compound  symmetry  system  theory  remark  E_form [eV atom⁻¹]
WPd8  I4/mmm  -  mBEEF  doubtful: it includes the strain energy of another functional's geometry  -0.13
Sc3Sb2Te  #12  -  r²SCAN-L  doubtful: it includes the strain energy of another functional's geometry  -1.14
Zr3Pt3Al2Ga  Amm2  -  optB88-vdW  doubtful: it includes the strain energy of another functional's geometry  -1.04
ZnIn5Ga4 intermetallic  #12  -  PET-OMat-S (machine-learned potential)  doubtful: it relaxed to a cell whose proportions differ from the given one's by over 8%  0.03
Ag2Zn3Ga2  C2/m  -  GAM  doubtful: it includes the strain energy of another functional's geometry  0.01
tin selenide (Sn3Se4)  #12  -  HSE06  doubtful: it includes the strain energy of another functional's geometry  -0.34
Zr6FeSn2 intermetallic  #189  -  GAM  -  -0.32
Nb2WSeS5  #8  -  rVV10  -  -0.93
ordered Na0.8Li0.2I  #71  -  WC  doubtful: it includes the strain energy of another functional's geometry  -1.50
Mo3PbO8  Immm  -  PBEsol  doubtful  -1.72
lead ruthenium oxide (PbRu2O6)  #162  -  r2SCAN  -  -1.10
BaGeAs2  I-42d  -  PBEsol+D3(BJ)  -  -0.64
Au2SnBi  Pmmn  -  r²SCAN+SOC  doubtful: it includes the strain energy of another functional's geometry  -0.06
Na3Sr3Sb2Bi  #189  -  r2SCAN  -  -1.00
Pd2AgZn6  P-62m  -  HSE06  doubtful: it includes the strain energy of another functional's geometry  -0.31
Au2SbF8  C2/m  sheet, 1 layer  r²SCAN+D3(BJ)  doubtful: it includes the strain energy of another functional's geometry  -1.59